DFT results

formula  case  theory  change in the cell's outward dipole (with the products adsorbed, from the surface before the step) [e Å]
clean (-111) face of m-HfO2  reaction SiH4 → SiH3* + H* (dissociative adsorption), computational cell spanning 1.31 nm^2  r2SCAN+rVV10  -0.09